We ran B3LYP-D4/C-PCM on the intermediate in the aqueous cleavage of the Si-C bond of Si(OSiH3)2(OH)-CH3 (a cluster model of a low-k organosilicate) by water (helped by ethylenediamine) (3 further explicit waters, etchant at 1 mol/L, associative path; at this point: adduct) and found that its silicon–carbon separation along the bond to the leaving group is 1.883 Å.
When the transition state of the gas-phase ligand exchange Ga(CH3)3 + Si(CH3)3(N(CH3)2) → Ga(N(CH3)2)(CH3)2 + Si(CH3)4 (singlet path) is calculated with ωB97X-D3(BJ), the forming Si–C bond length is 2.22 Å and the Mayer bond index for the forming Si-C bond is 0.61.
When an intermediate of the gas-phase reaction CoCp2 + Si(OH)3(Si(OH)3) → Co(Si(OH)3)Cp + Si(OH)3(cyclo[CHCHCHCHCH]) (doublet, whose only reacting bonds are the old Co-C and the new Co-Si; second reactant: a molecular model of an oxygen vacancy, which is an Si-Si bond; surface modeled: silica) is calculated with ωB97X-D3(BJ), the separation of the silicon and carbon atoms between which the reaction forms a bond is 2.54 Å and the MBO of the Si–C bond that forms in the reaction is 0.21.
We ran ωB97X-D3(BJ) on the gas-phase protolysis SiHF2CH3 + HF → SiHF3 + CH4 and found that its bond length r(Si–C) (reactant 1, reacting bond) is 1.84 Å, its Mayer bond order in reactant 1 of the Si–C bond involved in the reaction is 1.14, its Hirshfeld charge of Si in the first reactant is 0.52 e, its length of the reacting H–F bond in the second reactant is 0.93 Å and its Mayer's bond order for the reacting hydrogen-fluorine bond in the second-listed reactant is 0.97.
We ran ωB97X-D3(BJ) on the reactant complex of the gas-phase ligand exchange AlH(CH3)2 + Si(CH3)3(N(CH3)2) → AlH(N(CH3)2)(CH3) + Si(CH3)4 (spin multiplicity 1) and found that its separation of the silicon and carbon atoms between which the reaction forms a bond is 4.09 Å and its MBO of the Si–C bond that forms in the reaction is 0.00.
When the intermediate in the aqueous cleavage of the Si-C bond of Si(OH)2F-CH2SiH3 (a cluster model of SiC or SiCO) by OH⁻ with N(CH3)4⁺ (3 further explicit waters, etchant at 1 mol/L, its parts already together, associative path; at this point: adduct) is calculated with B3LYP-D4/C-PCM, the silicon–carbon separation along the bond to the leaving group is 1.886 Å.
When the second transition state in the aqueous cleavage of the Si-C bond of SiF3-C(SiH3)3 (a cluster model of SiC or SiCO) by HF (3 further explicit waters, etchant at 1 mol/L, associative path; at this point: Si-C breaks and H transfer) is calculated with B3LYP-D4/C-PCM, the silicon–carbon separation along the bond to the leaving group is 2.927 Å and the unsigned wavenumber of the imaginary mode is 206 cm^-1.
We ran ωB97X-D3(BJ) on the reactant complex of the gas-phase reaction Ru(C2H5)Cp(CO)2 + Si(CH3)(OSiH3)3 → Ru(C2H5)(CH3)(CO)2 + Si(OSiH3)3(cyclo[CHCHCHCHCH]) (singlet; second reactant: a molecular model of a methyl; surface modeled: a low-k organosilicate) and found that its separation of the silicon and carbon atoms between which the reaction forms a bond is 4.11 Å and its MBO of the Si–C bond that forms in the reaction is 0.00.
When the insertion reaction SiCl(CH3)3 + GeH2 → CH3GeH2SiCl(CH3)CH3 in the gas phase is calculated with ωB97X-D3(BJ), the internuclear distance R(Si-C) of the ruptured bond in the reaction product is 3.54 Å, the Mayer bond order between the formerly bonded Si and C atoms in the product is 0.00, the new Si–Ge bond length in the product is 2.36 Å, the BO_Mayer(Si–Ge) of the new bond in the product is 0.94, the new Ge–C bond length in the product is 1.95 Å and the BO_Mayer(Ge–C) of the new bond in the product is 1.07.
We ran ωB97X-D3(BJ) on the transition state of the gas-phase ligand exchange Pt(CH3)2(CO)2 + SiCl(CH3)3 → Pt(CH3)Cl(CO)2 + Si(CH3)4 (singlet path) and found that its forming Si–C bond length is 2.20 Å and its Mayer bond index for the forming Si-C bond is 0.54.
We ran ωB97X-D3(BJ) on the vapor-phase ligand metathesis of Si(CH2CH3)2(CH3)2 with Zn(C2H5)2 giving Si(CH2CH3)3(CH3) and Zn(C2H5)(CH3) and found that its newly formed Si–C bond distance in product 1 is 1.88 Å, its Mayer bond order of the first product's new silicon–carbon bond is 1.08, its Hirshfeld charge q(Si) in the first product is 0.37 e, its length of the newly formed Zn–C bond in the second product is 1.94 Å, its MBO(Zn–C) for the new bond in the second product is 1.01 and its charge on the zinc centre in the second product by Hirshfeld partitioning is 0.48 e.
When the second transition state in the aqueous cleavage of the Si-C bond of Si(OH)3-CH2Si(OH)3 (a cluster model of SiC or SiCO) by acid hydrolysis with H3O⁺ (3 further explicit waters, etchant at 1 mol/L, dissociative path; at this point: Si-C breaks and H transfer) is calculated with B3LYP-D4/C-PCM, the silicon–carbon separation along the bond to the leaving group is 2.859 Å and the unsigned wavenumber of the imaginary mode is 368 cm^-1.
When the third transition state in the aqueous cleavage of the Si-C bond of SiF3-CH2CH2SiH3 (a cluster model of SiC or SiCO) by HF2⁻ (3 further explicit waters, etchant at 1 mol/L, associative path; at this point: Si-C breaks and H transfer) is calculated with B3LYP-D4/C-PCM, the silicon–carbon separation along the bond to the leaving group is 2.211 Å and the unsigned wavenumber of the imaginary mode is 1262 cm^-1.
We ran B3LYP-D4/C-PCM on aqueous SiF3-C(SiH3)3 (before any attack on the bond shown by the dash) and found that its silicon–carbon separation along the bond to the leaving group is 1.812 Å.
When the first intermediate in the aqueous cleavage of the Si-C bond of SiF3-CH=CH2 (a cluster model of a low-k film, as made or after a plasma) by water (3 further explicit waters, in pure water, associative path; at this point: adduct) is calculated with B3LYP-D4/C-PCM, the silicon–carbon separation along the bond to the leaving group is 1.858 Å, the Si–O distance to the incoming group is 1.741 Å and the angle of the new bond relative to the bond to the leaving group is 122 degrees.
When aqueous SiF3-C≡CH (before any attack on the bond shown by the dash) is calculated with B3LYP-D4/C-PCM, the silicon–carbon separation along the bond to the leaving group is 1.778 Å.